Computed values

r2SCAN on r2SCAN+rVV10 geometries predicts that a surface Mo atom (bonded to 10 Mo, and to 2 O of the adsorbate; 0.2 Å above the adsorbate-free surface's top heavy atom) beside intact adsorbed 2,2,6,6-tetramethyl-3,5-heptanedione (enol) on bare (110)-oriented molybdenum surface (surface concentration Γ = 0.65 nm⁻²) has a Bader charge of Mo (ground state) of 0.39 e and a Bader charge of Mo (with the core hole, counting its charge) of -0.03 e.